rev-vdW-DF2//r²SCAN+rVV10 run on a-HfO2 slab with 6.7 surface OH per nm², MoCl5 adsorbed on a full inhibitor layer of acetylacetone (enol) (bound by Hacac + OH* → C5H7O2* + H2O; 3.3 per nm²), supercell area of 1.19 nm² (remark: not checked against measurements; an electron may have moved between the precursor and the surface; one patch of a glass that a learned potential made; the adsorbed precursor is ionized, so this holds only at about one per cell) finished: molecular adsorption energy (negative if bound) = -0.84 eV